Calculated properties

PET-OMat-S (machine-learned potential) predicts that CuMn2Sn2 (Pmma) has a shear modulus (Hill average) of 29.24 GPa, a Young's modulus (Hill average) of 77.77 GPa and a Poisson's ratio (Hill average) of 0.330.
PET-MAD-S 1.6+D3(BJ) (machine-learned potential) gives Li2YLuF8 (No. 82) a shear modulus (Hill average) of 35.09 GPa, a Young's modulus (Hill average) of 92.99 GPa, a highest zone-centre vibration of the computed cell of 492.7 cm⁻¹, an energy of mixing from LiYF4 and LiLuF4 in the I41/a structure of 0.560 meV/atom, a Poisson's ratio (Hill average) of 0.325 and a longitudinal speed of sound in a polycrystal of 5.123 km/s.
PET-OMat-S (machine-learned potential) gives Ti12Al3CdP2 (No. 174) a shear modulus (Hill average) of 51.57 GPa, a Young's modulus (Hill average) of 135.0 GPa, a highest zone-centre vibration of the computed cell of 437.3 cm⁻¹, an energy of mixing from Ti6Cd2P and Ti6Al2P in the P-62m structure of 6.325 meV/atom, a Poisson's ratio (Hill average) of 0.309 and a longitudinal speed of sound in a polycrystal of 6.370 km/s.
PET-OMAD-S (machine-learned potential) gives Cs2PdTe2 (Immm) a shear modulus (Hill average) of 7.42 GPa, a Young's modulus (Hill average) of 19.93 GPa, a Poisson's ratio (Hill average) of 0.343, a longitudinal speed of sound in a polycrystal of 2.353 km/s, a transverse speed of sound in a polycrystal of 1.150 km/s and an elastic Debye temperature of 115.2 K.
PET-OMat-S (machine-learned potential) predicts that HfTi5Nb2N8 (I4/mmm) has a shear modulus (Hill average) of 144.3 GPa, a Young's modulus (Hill average) of 367.8 GPa, an elastic constant C11 of 454.4 GPa, an elastic constant C12 of 220.0 GPa, an elastic constant C13 of 138.2 GPa and an elastic constant C33 of 542.1 GPa.
Stillinger-Weber (force field) gives Cd5HgS5Se (No. 6) a shear modulus (Hill average) of 36.55 GPa, a Young's modulus (Hill average) of 91.23 GPa, a highest zone-centre vibration of the computed cell of 375.2 cm⁻¹, an energy of mixing from Cd6S5Se and Hg6S5Se in the R3m structure of 1.163 meV/atom, a Poisson's ratio (Hill average) of 0.248 and a longitudinal speed of sound in a polycrystal of 4.466 km/s.
hybrid DFT (HSE06) gives Sc2AsPO6 (No. 160) a shear modulus (Hill average) of 30.16 GPa, a Young's modulus (Hill average) of 81.79 GPa, an elastic constant C11 of 188.5 GPa, an elastic constant C12 of 114.7 GPa, an elastic constant C13 of 61.03 GPa and an elastic constant C33 of 92.71 GPa.
MACE-MPA-0 (machine-learned potential) predicts that ZrV4Ru5 (No. 123) has a shear modulus (Hill average) of 69.17 GPa, a Young's modulus (Hill average) of 186.8 GPa, an elastic constant C11 of 287.2 GPa, an elastic constant C12 of 154.5 GPa, an elastic constant C13 of 167.8 GPa and an elastic constant C33 of 315.7 GPa.
DFT-PBEsol gives CsRb4Br5 (I4/mmm) a shear modulus (Hill average) of 6.56 GPa, a Young's modulus (Hill average) of 16.93 GPa, an elastic constant C11 of 21.85 GPa, an elastic constant C12 of 14.50 GPa and an elastic constant C13 of 4.09 GPa.
MACE-MPA-0+D3(BJ) (machine-learned potential) predicts that KLiCu2Cl4 (No. 23) has a shear modulus (Hill average) of 8.88 GPa, a Young's modulus (Hill average) of 22.52 GPa, a Poisson's ratio (Hill average) of 0.269, a longitudinal speed of sound in a polycrystal of 3.150 km/s, a transverse speed of sound in a polycrystal of 1.772 km/s and an elastic Debye temperature of 206.0 K.
MACE-MPA-0+D3(BJ) (machine-learned potential) predicts that CaMg3O12 (No. 5) has a shear modulus (Hill average) of 40.18 GPa, a Young's modulus (Hill average) of 106.7 GPa, a highest zone-centre vibration of the computed cell of 897.5 cm⁻¹, an energy of mixing from CaO3 and MgO3 in the Aea2 structure of 6.735 meV/atom, a Poisson's ratio (Hill average) of 0.328 and a longitudinal speed of sound in a polycrystal of 7.167 km/s.
MACE-MPA-0 (machine-learned potential) gives Sc6Ru4Ir (No. 44) a shear modulus (Hill average) of 49.33 GPa, a Young's modulus (Hill average) of 130.5 GPa, a highest zone-centre vibration of the computed cell of 260.6 cm⁻¹, an energy of mixing from Sc6Ir5 and Sc6Ru5 in the Immm structure of -11.01 meV/atom, a Poisson's ratio (Hill average) of 0.323 and a longitudinal speed of sound in a polycrystal of 5.089 km/s.
PET-OMat-S (machine-learned potential) gives LaAu2ZnGa (No. 119) (remark: doubtful: it relaxed to a cell whose proportions differ from the given one's by over 8%) a shear modulus (Hill average) of 14.98 GPa, a Young's modulus (Hill average) of 42.39 GPa, an elastic constant C11 of 94.30 GPa, an elastic constant C12 of 78.33 GPa, an elastic constant C13 of 75.81 GPa and an elastic constant C33 of 100.0 GPa.
EAM (force field) predicts that TiW5PtAl (No. 25) has a shear modulus (Hill average) of 105.1 GPa, a Young's modulus (Hill average) of 277.6 GPa, a highest zone-centre vibration of the computed cell of 395.2 cm⁻¹, a Poisson's ratio (Hill average) of 0.321, a longitudinal speed of sound in a polycrystal of 5.213 km/s and a transverse speed of sound in a polycrystal of 2.679 km/s.
PET-OMAD-S+D3(BJ) (machine-learned potential) gives Ga5PAs3Sb (No. 8) a shear modulus (Hill average) of 37.16 GPa, a Young's modulus (Hill average) of 94.42 GPa, a Poisson's ratio (Hill average) of 0.270, a Vickers hardness (empirical estimate) of 5.612 GPa, a longitudinal speed of sound in a polycrystal of 4.688 km/s and a transverse speed of sound in a polycrystal of 2.630 km/s.
PET-OMAD-S (machine-learned potential) predicts that In4GaAsSb4 (No. 160) has a shear modulus (Hill average) of 21.48 GPa, a Young's modulus (Hill average) of 55.52 GPa, an elastic constant C11 of 76.89 GPa, an elastic constant C12 of 29.72 GPa, an elastic constant C13 of 25.95 GPa and an elastic constant C33 of 83.81 GPa.